Calculated properties

compound, symmetry, case, method, remark, result
monoclinic HfO2, "P21/c, monoclinic", "zirconium–lithium complex (Zr_Hf–Li_i), charge +1, atom: Li with 5 O at 1.81 to 2.17 Å and 3 Hf at 2.43 to 2.84 Å, part of the defect", PBEsol ΔSCF on r2SCAN geometries, "such values missed their lab check, which had only other elements", Li 1s core-level shift with respect to Li_Hf in the -3 charge state 1.07 eV
wurtzite GaN, P63mc, "Cd on Ga's site next to interstitial Li, charge 0, atom: Li with 3 N at 1.95 to 1.97 Å, 5 Ga at 2.35 to 2.39 Å and 1 Cd at 2.40 Å, part of the defect", PBEsol ΔSCF on r2SCAN geometries, "such values missed their lab check, which had only other elements", Li 1s core-level shift with respect to Li_Ga in the -2 charge state 3.20 eV